An O atom (bonded to 1 In, 1 Ga and 1 Zn; to 2 In and 1 Ga without the defect; 3.29 Å from the defect) at an O vacancy (charge +2; the missing O was bonded to 3 In and 1 Zn; nearest metals Zn at 1.7 Å, In at 2.2 Å, In at 2.3 Å, Ga at 3.1 Å and Ga at 3.3 Å) in glassy InGaZnO4 was studied in DFT (r2SCAN) (remark: not checked against measurements; a learned potential made the glass; includes a lasting rearrangement of the glass; without the cell's charged background, about 0.2 eV higher per unit of positive charge; with the core hole its sign may differ), where its initial-state O 1s core-level binding energy shift relative to the O average in the defect-free film equals -0.24 eV and its O 1s binding energy shift without final-state effects, relative to the same atom in the absence of the defect equals -0.14 eV.